Relaxed structures from a DFT study of one impact of a neutral 50 eV Ar atom on initially bare TiN(100), after adding 8.4 Cl per nm²; incident along the normal, aimed at a point 0.1 Å from the highest atom, on a line that passes 0.10 Å from Cl 2.2 Å above the top and 0.10 Å from Ti at the top

They can include metastable forms, forms that only their symmetry keeps from distorting, and reference structures, such as a clean host or a free molecule. Many lattices were held, and may come from another functional. Learned potentials proposed many of the starting structures, and made any amorphous part.

A slab after an impact (20 Cl, 112 N and 112 Ti atoms), relaxed in r2SCAN with the first 56 atoms held:
244
Lattice="12.673 8.4487 0 -4.2243 16.8974 0 0 0 22.7" pbc="T T F"
N 0 0 2
Ti 0 2.112 2
N 2.112 2.112 2
N 0 4.224 2
Ti 2.112 4.224 2
N 4.224 4.224 2
Ti 6.337 4.224 2
Ti 0 6.337 2
N 2.112 6.337 2
Ti 4.224 6.337 2
N 6.337 6.337 2
Ti 8.449 6.336 2
Ti -2.112 8.449 2
N 0 8.449 2
Ti 2.112 8.449 2
N 4.224 8.449 2
Ti 6.337 8.449 2
N 8.449 8.449 2
Ti 10.561 8.449 2
N -2.112 10.561 2
Ti 0 10.561 2
N 2.112 10.561 2
Ti 4.224 10.561 2
N 6.337 10.561 2
Ti 8.449 10.561 2
N 10.561 10.561 2
Ti -2.112 12.673 2
N 0 12.673 2
Ti 2.112 12.673 2
N 4.224 12.673 2
Ti 6.337 12.673 2
N 8.449 12.673 2
Ti 10.561 12.673 2
N -2.112 14.785 2
Ti 0 14.785 2
N 2.112 14.785 2
Ti 4.224 14.785 2
N 6.337 14.785 2
Ti 8.449 14.785 2
N 10.561 14.785 2
Ti -2.112 16.897 2
N 0 16.897 2
Ti 2.112 16.897 2
N 4.224 16.897 2
Ti 6.337 16.897 2
N 8.449 16.897 2
Ti 0 19.01 2
N 2.112 19.01 2
Ti 4.224 19.01 2
N 6.337 19.01 2
Ti 8.449 19.01 2
N 4.224 21.122 2
Ti 6.337 21.122 2
N 8.449 21.122 2
N 6.337 23.234 2
Ti 8.449 23.234 2
N 0.001 2.119 4.012
N 2.111 4.224 4.024
N 6.335 4.224 4.022
N -0.001 6.332 4.012
N 4.223 6.331 4.011
N 8.445 6.333 4.011
N -2.111 8.445 3.992
N 2.113 8.448 3.992
N 6.336 8.45 3.992
N 10.56 8.452 3.993
N 0.005 10.565 4.01
N 4.226 10.566 4.011
N 8.45 10.566 4.012
N -2.108 12.673 4.005
N 2.114 12.673 4.022
N 6.338 12.673 4.024
N 10.561 12.673 4.024
N 0.003 14.781 4.011
N 4.224 14.78 4.011
N 8.447 14.778 4.011
N -2.11 16.9 3.993
N 2.113 16.898 3.992
N 6.335 16.894 3.993
N 0.001 19.015 4.011
N 4.222 19.015 4.011
N 8.45 19.011 3.995
N 6.333 21.122 4.005
N 8.448 23.233 3.995
Ti 0 0.006 4.097
Ti 2.114 2.12 4.062
Ti 0.001 4.225 4.074
Ti 4.221 4.224 4.073
Ti 2.112 6.328 4.063
Ti 6.334 6.329 4.061
Ti 0.003 8.447 4.101
Ti 4.224 8.449 4.101
Ti 8.447 8.449 4.102
Ti -2.105 10.563 4.051
Ti 2.115 10.568 4.061
Ti 6.337 10.57 4.062
Ti 10.561 10.569 4.062
Ti 0.005 12.672 4.077
Ti 4.227 12.673 4.074
Ti 8.449 12.672 4.074
Ti -2.107 14.785 4.051
Ti 2.113 14.779 4.06
Ti 6.335 14.777 4.063
Ti 10.56 14.777 4.062
Ti 0.002 16.899 4.102
Ti 4.223 16.895 4.102
Ti 8.449 16.892 4.097
Ti 2.113 19.017 4.06
Ti 6.331 19.009 4.051
Ti 4.221 21.124 4.077
Ti 8.448 21.122 4.103
Ti 6.33 23.233 4.052
Ti -2.107 8.45 6.119
Ti 2.112 8.45 6.121
Ti 10.557 8.449 6.121
Ti 6.337 8.451 6.123
Ti -2.107 16.896 6.121
Ti 2.112 16.897 6.124
Ti 6.333 16.901 6.12
Ti 8.448 19.024 6.12
Ti 8.451 23.22 6.12
N 0 0.008 6.182
N 2.112 2.113 6.214
Ti 0 2.162 6.166
N -0.002 4.223 6.222
Ti 2.109 4.221 6.201
N 4.223 4.224 6.22
Ti -0.002 6.283 6.162
N 2.111 6.334 6.21
Ti 4.222 6.28 6.16
N 6.333 6.334 6.211
Ti 8.445 6.288 6.154
N 0.002 8.449 6.19
N 4.225 8.449 6.193
N 8.448 8.449 6.191
N -2.107 10.563 6.19
Ti 0.005 10.61 6.155
N 2.116 10.564 6.211
Ti 4.227 10.617 6.16
N 6.338 10.564 6.209
Ti 8.45 10.615 6.163
N 10.562 10.563 6.215
Ti -2.084 12.674 6.154
N 0.01 12.673 6.217
Ti 2.111 12.675 6.201
N 4.226 12.674 6.221
Ti 6.34 12.674 6.204
N 8.45 12.675 6.222
Ti 10.562 12.672 6.205
Ti 0.003 14.736 6.156
Ti 4.225 14.732 6.16
Ti 8.448 14.734 6.163
N -2.108 14.785 6.191
N 2.114 14.783 6.21
N 6.337 14.785 6.214
N 10.56 14.783 6.214
N 0.002 16.898 6.19
N 4.224 16.898 6.19
N 8.449 16.889 6.181
N 2.111 19.013 6.211
N 6.333 19.011 6.192
Ti 0 19.064 6.163
Ti 4.222 19.06 6.155
Ti 2.114 21.12 6.204
N 4.216 21.122 6.217
Ti 6.309 21.12 6.154
N 8.45 21.122 6.184
N 6.332 23.232 6.191
N 2.111 8.45 8.149
Ti 8.451 21.122 8.149
N -0.001 2.101 8.228
N 2.109 4.218 8.246
N 6.334 4.223 8.242
N -0.004 6.34 8.226
N 4.223 6.339 8.226
N 8.46 6.342 8.231
Ti 4.225 8.449 8.159
N 6.337 8.449 8.15
Ti 8.454 8.441 8.156
N 10.56 8.431 8.156
N -2.11 8.466 8.155
Ti -0.004 8.455 8.156
N -0.007 10.555 8.229
N 4.226 10.559 8.225
N 8.45 10.557 8.227
N -2.122 12.674 8.232
N 2.116 12.677 8.243
N 6.342 12.678 8.245
N 10.561 12.673 8.246
N -0.009 14.79 8.231
N 4.225 14.792 8.227
N 8.449 14.795 8.227
N -2.112 16.877 8.159
Ti 0 16.892 8.156
N 2.113 16.898 8.151
Ti 4.226 16.901 8.156
N 6.337 16.918 8.158
Ti 8.45 16.913 8.153
N -0.001 19.004 8.226
N 4.236 19.005 8.231
N 8.452 19.02 8.163
N 6.346 21.122 8.234
N 8.449 23.223 8.164
Ti 8.449 25.33 8.154
Ti -2.128 10.536 8.431
Ti -2.131 14.81 8.438
Ti 6.354 18.982 8.441
Ti 6.356 23.259 8.435
Ti 2.111 2.049 8.468
Ti 0 4.224 8.496
Ti 4.217 4.223 8.497
Ti 2.11 6.394 8.46
Ti 6.332 6.388 8.457
Ti 2.119 10.505 8.463
Ti 6.339 10.503 8.466
Ti 10.563 10.498 8.469
Ti -0.004 12.674 8.48
Ti 4.225 12.678 8.493
Ti 8.449 12.675 8.497
Ti 2.116 14.841 8.468
Ti 6.341 14.849 8.467
Ti 10.559 14.845 8.468
Ti 2.113 18.958 8.462
Ti 4.239 21.126 8.482
Cl 2.114 1.628 10.664
Cl -0.011 4.21 10.699
Cl 4.21 4.218 10.699
Cl 2.101 6.767 10.656
Cl 6.335 6.767 10.654
Cl 2.133 10.125 10.66
Cl 6.339 10.131 10.663
Cl 10.548 10.08 10.665
Cl -2.34 10.353 10.651
Cl 0.022 12.676 10.688
Cl 4.237 12.683 10.695
Cl 8.452 12.683 10.701
Cl -2.362 14.984 10.655
Cl 2.113 15.225 10.664
Cl 6.332 15.267 10.664
Cl 10.569 15.26 10.665
Cl 2.108 18.582 10.659
Cl 6.599 18.791 10.654
Cl 4.217 21.122 10.69
Cl 6.593 23.448 10.651
